Q³ α-cristobalite SiO2(101) surface (4.9 SiOH nm⁻²), band of the Ge-O stretch of OH bonded to Ge (one mode per cell) at the reacting site before the step Ge-O-H* + HfCl4 → Ge-O-HfCl3* + HCl (earlier: GeCl4 binds at O-H and loses Cl as HCl, then H2O replaces the grafted group's Cl with OH, releasing HCl (three times)), 1.6 nm² per periodic cell by r²SCAN+rVV10 (remark: not checked against measurements) → infrared intensity (per cell, field normal to the surface) 0.0 km/mol
H-terminated Si(100)-(2×1) (one H per dimer atom), band of the rock of CH3 bonded to Si (mixed with the antisymmetric Si-C stretch of CH3 bonded to Si; the 3rd highest in wavenumber of 3 such; 2 modes per cell) at the reacting site after the step Si-H* + SiMe3Cl → Si-SiMe3* + HCl, 1.2 nm² per periodic cell by DFT-PBEsol (remark: not checked against measurements; the product may have lower forms) → infrared intensity (per cell, field normal to the surface) 0.1 km/mol